Simulation summary

1. PbZn₃Te₄ in R3m: HSE06 computed band gap 1.25 eV
2. MgZrN₂ in R3̄m, (0001) in-plane biaxial strain of -3%, no out-of-plane cell relaxation: HSE06 computed band gap 1.74 eV
3. Mg2Zn3CdSe2Te4 in C2: r²SCAN computed band gap 1.67 eV
4. Li₂RbPS₄ in I4̄2m: DD-RSH-CAM computed band gap 4.65 eV
5. La₂Pb₂S₃OCl₂ in Pm: B3LYP computed band gap 2.61 eV
6. Rb₂AgInCl₆ in Fm3̄m, fixed Rb₂AgGaCl₆ cell: HSE06 computed band gap 2.28 eV
7. In₂CdF₄ in I4/mmm, (001)-plane biaxial strain: +2.4%: PBEsol0 computed band gap 1.95 eV
8. B₃AlN₃As in Pm: HSE06 computed band gap 0.00 eV
9. HfAuCu in P4/nmm: HSE06 computed band gap 0.00 eV
10. SrPtO3 in Imma, +2% biaxial strain in the (100) plane: PBEsol computed band gap 0.18 eV
11. Cu₂Ni₃Sn₂ in R3̄m, fixed Au₂Ni₃Sn₂ cell: PBEsol computed band gap 0.00 eV
12. Rb₂Cu₂SSe in Amm2, fixed Cs₂Cu₂SSe cell: HSE06 computed band gap 2.51 eV
13. Zr₆RhNi in Pm3̄, fixed Nb₆RhNi cell: r²SCAN computed band gap 0.00 eV
14. AgCuHgGeS₄ in I4̄, fixed AgCuHgSnS₄ cell: HSE06 computed band gap 0.97 eV
15. Ta3TiW4 in Cmmm: HISS+SOC computed band gap 0.00 eV
16. Ca₂IrInN in P4/mmm: HSE06 computed band gap 0.00 eV
17. MoCu₃Al₂ in P4/mmm: HSE06 computed band gap 0.00 eV
18. Nb₂Ti₂CN₂ in Imm2, fixed Nb₂Mo₂CN₂ cell: optB86b-vdW computed band gap 0.00 eV
19. B2 NiAl in Pm-3m, -1% uniaxial strain along [110]: PBEsol computed band gap 0.00 eV [measured: unstrained NiAl (CsCl structure, Pm-3m): band gap = 0 eV (metallic, no gap)]
20. Ti₃Bi₂ in R3̄m: OFR2 computed band gap 0.00 eV
21. As5P3 in P3m1: HSE06+D3(BJ) computed band gap 0.00 eV
22. Mg2Pd in I4/mmm, on the lattice of Ti2Pd: optB86b-vdW computed band gap 0.00 eV
23. PbCd₃Zn₂Se₆ in Cm: HISS computed band gap 2.29 eV
24. ScTl2InCl6 in R3: HSE06 computed band gap 3.99 eV